Calculated properties

Compound	Symmetry	Case	Theory	Remark	Result
product complex of the gas-phase protolysis Ni(CH2CHCH2)Cp + HI → NiCpI + CH3CHCH2	-	spin singlet	ωB97X-D3(BJ)	-	separation of the hydrogen and carbon atoms between which the reaction forms a bond 1.10 angstrom; H-C MBO (bond formed on reaction) 0.96
HfN	Fm-3m	interstitial Li	r2SCAN	-	Bader charge on Li 0.79 e; local magnetic moment on Li 0.0 μ_B; relaxation volume 7.7 Å^3; minimum Li-N distance 1.89 angstrom; minimum Li-Hf distance 2.21 angstrom
elemental silicon	-	Ge–Cr complex (Ge_Si–Cr_i), charge +1, spin 5/2, about C2v symmetry, nucleus: Si with 4 Si at 2.33 to 2.35 Å, 4.82 Å from the atom with the most spin, mean of 2 alike	DD-PBE0 on HSE06 geometries	-	net unpaired spin inside the atomic Voronoi polyhedron 0.016 electrons
Mo(110) with its terrace covered by 0.9 O per nm²	-	etch step *Mo + *O → MoO(g) (the Mo is an adatom, and takes O from the terrace), A = 1.12 nm² per surface cell	transition-state theory on RPBE//r²SCAN+rVV10	not checked against measurements; a higher saddle may lie on the way; the products lie above the transition state	log10(k/s⁻¹) for barrier crossing at 25 °C -3.4; log10(k/s⁻¹) for barrier crossing at 250 °C 3.5; log10(k/s⁻¹) for barrier crossing at 600 °C 7.1
Al(C2H5)3Cl* + NiCl* → Al(C2H5)2Cl* + Ni(C2H5)Cl* step on the (110) surface of NiAl with mixed Al/Ni termination	-	-	rev-vdW-DF2	this method puts whole depositions too far uphill	energy change of the surface reaction, each species adsorbed on its own -0.93 eV
interstitial H in amorphous In-Ga-Zn-O with an In:Ga:Zn atomic ratio of 2:1:1	-	simulation cell of 171 atoms, sample ID 6	r2SCAN	a learned potential made the glass; the activation energy is too high, to judge by measurements	long-range migration enthalpy Em from the ground-state site, q = +1 1.23 eV
a-InGaZnO (In:Ga:Zn = 2:1:3)	-	O atom (neighbours Zn at 1.97 Å (which has 4 O), In at 2.05 Å (4 O), In at 2.06 Å (5 O); 2.92 Å from the defect) at an O vacancy holding one H (charge 0; as H on metal; the missing O was bonded to 2 In and 1 Zn; nearest metals Zn at 1.8 Å, In at 2.1 Å, In at 2.3 Å, In at 3.4 Å and Zn at 3.4 Å)	LAK on r²SCAN geometries	not checked against measurements; a learned potential made the glass; it may ionize in a larger cell; this form is never the stable one in HSE06	¹⁷O isotropic hfcc -39.2 MHz; principal ¹⁷O hyperfine coupling constant of smallest magnitude -27.1 MHz; principal ¹⁷O hyperfine coupling constant of intermediate magnitude -27.4 MHz; largest-magnitude principal value of the ¹⁷O hyperfine tensor -63.1 MHz
gas-phase dissociative electron attachment e⁻ + SnCl(OMe) → Sn(OMe)⁻ + Cl	-	-	CCSD(T)//ωB97X-D3(BJ)	not checked against measurements	thermodynamic threshold energy at 0 K 3.20 eV
gas-phase reaction AuCl(C2H4) → AuCl + C2H4	-	-	a collision-limit estimate on ωB97M(2)//PBE0-D3(BJ)	not checked against measurements	log10 of the upper limit to the high-pressure-limit rate constant (s⁻¹) at 200 °C -4.7; log10 of the upper limit to the high-pressure-limit rate constant (s⁻¹) at 300 °C -0.8; log10 of the upper limit to the high-pressure-limit rate constant (s⁻¹) at 400 °C 1.9
gas-phase electron-impact dissociative ionization e + Mo(CO)4(NH3) → Mo(CO)3(NH3)⁺ + CO + 2e	-	-	r²SCAN-D4//ωB97X-D3(BJ)	not checked against measurements	thermodynamic threshold energy at 0 K 9.10 eV
Ir(acac)(CO)2 adsorbed on Ir(211)	-	acac: acetylacetonate	rev-vdW-DF2	-	shortest adsorbate-surface Ir-Ir bond length 2.69 angstrom; minimum adsorbate–surface C–Ir distance 1.99 angstrom; minimum adsorbate–surface O–Ir distance 1.99 angstrom; d_max(C-C) within the adsorbate 1.51 angstrom; length of the longest C-O bond within the adsorbed species 1.35 angstrom; intra-adsorbate Ir–O bond length 2.31 angstrom
hydrolytic breaking of the Si-Si bond by aqueous acid (H3O⁺) in silicon modeled as the cluster SiH(SiH3)(OH)-SiH3	-	with 3 extra explicit water molecules and 1 M etchant, via an associative route	DLPNO-CCSD(T)/CBS//B3LYP-D4 plus ωB97M-V/SMD solvation	this method missed its lab check; probably too high, as the hydronium must stay beside the bond	Gibbs free energy of the reactant complex relative to the separated reactants at 25 °C 29.0 kJ/mol; Gibbs free energy of the first transition state (Si-O bond formation and H transfer) relative to the separated reactants at 25 °C 66.4 kJ/mol; Gibbs energy at 25 °C of the second activated complex (Si–Si bond scission and 2 hydrogen transfers) taking the separated reactants as zero 167.3 kJ/mol; G(product complex) − G(separated reactants) at 25 °C -49.8 kJ/mol